Computed values

tricopper phosphide (space group P-3m1), r2SCAN lattice parameters and atomic positions
functional: HSE
remark: the lattice has imaginary phonons at 295 K in one or more functionals
ballistic conductance per unit area across the (0001) plane: 0.389 ×10¹⁵ S/m²
ballistic conductance per unit area across the (10-10) plane: 0.515 ×10¹⁵ S/m²
ballistic conductance per unit area across the (11-20) plane: 0.504 ×10¹⁵ S/m²
ballistic conductance per unit area across the (10-11) plane: 0.512 ×10¹⁵ S/m²

BaPb3 (space group R-3m), r2SCAN lattice parameters and atomic positions
functional: r²SCAN
ballistic conductance per unit area across the (0001) plane: 0.490 ×10¹⁵ S/m²
ballistic conductance per unit area across the (10-10) plane: 0.264 ×10¹⁵ S/m²
ballistic conductance per unit area across the (11-20) plane: 0.260 ×10¹⁵ S/m²
ballistic conductance per unit area across the (10-11) plane: 0.273 ×10¹⁵ S/m²

gamma-TiAl (space group P4/mmm), r2SCAN structure
functional: GGA-PBEsol
ballistic conductance per unit area across the (001) plane: 0.730 ×10¹⁵ S/m²
ballistic conductance per unit area across the (100) plane: 0.871 ×10¹⁵ S/m²
ballistic conductance per unit area across the (110) plane: 0.878 ×10¹⁵ S/m²
ballistic conductance per unit area across the (101) plane: 0.871 ×10¹⁵ S/m²
ballistic conductance per unit area across the (111) plane: 0.877 ×10¹⁵ S/m²

Y2Ir3Si5 (space group Ibam), structure optimized with r2SCAN, axes chosen so that b > a > c
functional: HSE
ballistic conductance per unit area across the (111) plane: 0.273 ×10¹⁵ S/m²

Heusler LaAg2In, r2SCAN lattice parameters and atomic positions
functional: LAK
remark: the lattice has imaginary phonons at 295 K in one or more functionals
ballistic conductance per unit area across the (001) plane: 0.356 ×10¹⁵ S/m²
ballistic conductance per unit area across the (110) plane: 0.359 ×10¹⁵ S/m²
ballistic conductance per unit area across the (111) plane: 0.374 ×10¹⁵ S/m²

CaIrIn4 (space group Pmma), structure optimized with r2SCAN, axes chosen so that a > c > b
functional: GGA-PBEsol
ballistic conductance per unit area across the (111) plane: 0.286 ×10¹⁵ S/m²

CaNi2Ge2 (space group I4/mmm), r2SCAN lattice parameters and atomic positions
functional: HSE
ballistic conductance per unit area across the (001) plane: 0.671 ×10¹⁵ S/m²
ballistic conductance per unit area across the (100) plane: 0.800 ×10¹⁵ S/m²
ballistic conductance per unit area across the (110) plane: 0.775 ×10¹⁵ S/m²
ballistic conductance per unit area across the (101) plane: 0.806 ×10¹⁵ S/m²
ballistic conductance per unit area across the (111) plane: 0.784 ×10¹⁵ S/m²

AuAl (space group P21/m)
functional: TASK
remark: not checked against measurements
ballistic conductance per unit area across the (001) plane: 0.635 ×10¹⁵ S/m²
ballistic conductance per unit area across the (100) plane: 0.405 ×10¹⁵ S/m²
ballistic conductance per unit area across the (010) plane: 0.475 ×10¹⁵ S/m²
ballistic conductance per unit area across the (110) plane: 0.488 ×10¹⁵ S/m²
ballistic conductance per unit area across the (101) plane: 0.559 ×10¹⁵ S/m²
ballistic conductance per unit area across the (011) plane: 0.550 ×10¹⁵ S/m²